Calculations on the reaction Rh(EtCp)* + O* → Rh* + cyclo[C(CH2CH3)(O)CHCHCHCH]* on Rh(211) with rev-vdW-DF2 (remark: this method missed its lab check; the saddle is only one stage's, and another may be higher; DFT didn't follow the whole path) yield a transition-state energy relative to the separately adsorbed reactants of 2.08 eV.
Calculations on the Al$_{C}$ defect in 3C-silicon carbide (F-43m) (net charge +3, 2 unpaired e⁻, Al relaxes off-site to a V-Al_i-like complex, 1E20 defects/cc, no scattering by free electrons or holes, 300 K, single-mode relaxation time approximation) with HSE06 (partly with r2SCAN force constants) + T-matrix and Boltzmann transport (remark: the same calculation in r2SCAN missed its lab check on dopants that give free carriers; the defect's scattering is probably a little low; leaves out scattering by the defect's spin or reorientation; may not be converged in the phonon mesh; from a small supercell, whose images affect the defect strongly) yield a 50% accumulation frequency of the lattice thermal conductivity of 1.9 THz and a MFP below which phonons contribute 50% of the lattice thermal conductivity of 3500 nm.
With ωB97M-V/C-PCM//B3LYP-D4, we obtain for the Si–Br bond-breaking reaction in water between HF and the SiH(SiH$_{3}$)$_{2}$–Br cluster model of halogen-etched Si (microsolvated by 3 additional H2O, c(etchant) = 1 mol/L, direct path without an adduct) (remark: this method missed its lab check; rough, as its top isn't a saddle) a largest free energy barrier at 25 °C measured from the reactants or any preceding minimum of 30.9 kJ mol⁻¹ and a log10(k$_{Eyring}$/s⁻¹) per bond at 25 °C with 1 mol/L etchant of 7.4.
With r²SCAN, we obtain for an O atom (of a hydroxyl; neighbours Ga at 1.91 Å (which has 4 O), Zn at 2.02 Å (4 O), Zn at 2.21 Å (4 O); H at 1.015 Å; 1.01 Å from the defect) at interstitial H (charge -1; as a hydroxyl; nearest metals Zn at 2.2 Å, Ga at 2.3 Å, Zn at 2.5 Å, Zn at 2.6 Å and Zn at 2.7 Å) in amorphous Ga-Zn oxide (Ga:Zn = 1:5) (remark: not checked against measurements; a learned potential made the glass; metals trap two of the electrons, and in HSE06 such forms are almost never as stable as charge +1; includes a lasting rearrangement of the glass; without the cell's charged background, about 0.2 eV higher per unit of positive charge; with the core hole its sign may differ) an initial-state O 1s core-level shift (CLS) from the mean O binding energy in the defect-free film of 0.66 eV and an initial-state O 1s core-level binding energy shift relative to the same atom in the defect-free structure of -0.11 eV.
With ωB97M-V//ωB97X-D3(BJ), we obtain for electron-impact ion-pair formation from gas-phase CHBrI$_{2}$ giving CHI$_{2}$⁺ and Br⁻ (remark: not checked against measurements) a thermodynamic energy threshold E$_{thr}$ at 0 K of 7.03 eV.
Calculations on an extra Li atom in organosilicate glass (SiCOH) with one methyl group to each Si (Fermi level at mid-gap) with PBEsol on r2SCAN geometries (remark: not checked against measurements; the glass is a bond-switching model) yield an equilibrium charge state of 1 e.
With LAK on r2SCAN geometries, we obtain for a Zn atom (bonded to 4 O at 1.89 to 2.00 Å) in a-In–Ga–Zn–O with cation ratio In:Ga:Zn = 4:2:3 (no defects, quench #4) (remark: such values missed their lab check; a learned potential made the glass) a ⁶⁷Zn quadrupole coupling C_Q (eQV_zz/h) of 37.1 MHz.
Calculations on an O atom (neighbours Zn at 1.88 Å (which has 3 O), Zn at 2.09 Å (4 O), In at 2.13 Å (5 O), In at 2.26 Å (6 O); 2.23 Å from the defect) at an O vacancy (charge +2; the missing O was bonded to 1 Ga and 2 Zn; nearest metals Zn at 1.9 Å, Zn at 2.1 Å, Ga at 2.6 Å, Ga at 3.1 Å and Zn at 3.2 Å) in a-In–Ga–Zn–O with cation ratio In:Ga:Zn = 1:1:2 (broadening width 1 eV, energies corrected to reproduce the experimental peak in ZnO) with LAK with a full core hole on r2SCAN geometries (remark: such values missed their lab check; a learned potential made the glass) yield an O K-edge absorption onset at a cross section of 0.25 Mb of 531.28 eV, an intensity-weighted mean energy of the O K-edge absorption (528–548 eV) of 538.45 eV, an energy of the 1st of 3 peaks in the oxygen K-edge X-ray absorption spectrum of 532.4 eV, a position of the 2nd of 3 oxygen K-edge absorption peaks of 537.1 eV and an energy of the 3rd of 3 absorption maxima at the oxygen K edge of 541.8 eV.
Calculations on O interstitial in 1:4:1 (In:Ga:Zn) amorphous In-Ga-Zn oxide (at a site where it rests at charge 0 as a peroxide ion, with O bonded to Ga at 1.92 Å, Ga at 1.95 Å, and O bonded to Zn at 2.07 Å, In at 2.25 Å, Fermi level at the conduction band minimum, against ½O2) with r²SCAN (remark: a learned potential made the glass; not checked against measurements, and a related check on crystals missed; a single hole may be bound too weakly; one site in one model) yield an E^f (q = -1) of -0.68 eV.
With r2SCAN+rVV10, we obtain for Zn-Ta co-doped wurtzite AlN with 16.7% Zn and 8.33% Ta on the cation sites (zero external stress, random alloy modelled by one Al$_{36}$Zn$_{8}$Ta$_{4}$N$_{48}$ SQS) a density of 4.587 g/cm3, an effective polar phonon frequency perpendicular to the c axis of 617 cm^-1 and a c-axis effective polar phonon wavenumber of 565 cm^-1.
Calculations on O vacancy with added H near the amorphous SiO$_{2}$/amorphous InGaZnO$_{4}$ interface (z = 0.3 Å into amorphous SiO$_{2}$, with z = 0 at interface 1) with HISS (remark: one site in one model; shallow levels aren't counted; the passivant doesn't stay bonded at the defect; its depth differs with its charge) yield a preferred charge state for a Fermi level at the valence band top of amorphous InGaZnO$_{4}$ of 3 e and a thermodynamically stable charge state for E$_{F}$ at the a-InGaZnO$_{4}$ CBM of 1 e.
Calculations on Si–N bond rupture upon HF attack on the silicon nitride model compound Si(NHSiH$_{3}$)$_{3}$-NH$_{2}$ in aqueous media (3 extra explicit H2O, [etchant] = 1 M, associative pathway) with r2SCAN-D4/SMD//B3LYP-D4 (remark: this method missed its lab check; ωB97M-V's Si-N barriers are far below those from measured etch rates) yield a largest free energy barrier at 25 °C measured from the reactants or any preceding minimum of 24.9 kJ mol⁻¹ and a log10(k$_{Eyring}$/s⁻¹) per bond at 25 °C with 1 mol/L etchant of 8.4.
With HSE06-D3(BJ)//r2SCAN+rVV10, we obtain for the reaction O-H* + HfCpCl3 → O-HfCl3* + CpH (HfCpCl3 = trichloro(cyclopentadienyl)hafnium) at a full inhibitor layer of bis(dimethylamino)dimethylsilane (bound by SiMe2(NMe2)2 + H* → SiC4H12N* + C2H7N; 2.1 per nm²), less one molecule per cell, on a-SiO$_{2}$ (4.1 OH/nm²) (in-plane cell area 1.45 nm²) (remark: not checked against measurements; one patch of a glass that a learned potential made; the reference layer relaxed to a lower form; the slab has a lower form) an apparent barrier (transition state vs. separated reactants) of 0.78 eV, an E$_{a}$ from the adsorbed state of 1.63 eV, an increase in TS energy caused by the inhibitor, relative to the uninhibited surface, each at its best site of 0.77 eV, a reaction energy from the separated reactants to the adsorbed products of 0.06 eV and a ΔE$_{rxn}$ (separated reactants → separated products) of -0.05 eV.
Calculations on the gas-phase silylation reaction IrH(CO)$_{4}$ + Si$_{2}$H$_{6}$ → Ir(SiH$_{3}$)(CO)$_{4}$ + SiH$_{4}$ with PW6B95-D3(BJ)//ωB97X-D3(BJ) (remark: not checked against measurements) yield a Δ$_{r}$H(298 K) of -35.4 kJ mol⁻¹.
Calculations on wurtzite GaN with Sc on 16.7% of the cation sites ((0001) film at +1% biaxial strain, one quasi-random Ga40Sc8N48 cell, uniform polarization reversal through the layered hexagonal structure) with r²SCAN (remark: not checked against measurements) yield a ferroelectric switching energy barrier of 396.3 meV per formula unit and an energy offset of the reversed-polarization state from the starting state, without dopant migration of 0.2 meV per formula unit.
With r²SCAN, we obtain for an O atom (bonded to 2 In and 2 Zn at 2.05 to 2.13 Å) in amorphous In-Zn oxide (In:Zn = 2:1) (defect-free, quenched sample 1) (remark: such values missed their lab check; a learned potential made the glass; the sign means little, as η is near 1) a nuclear quadrupole coupling constant C_Q of ¹⁷O of 2.72 MHz and an EFG asymmetry parameter η of 0.90.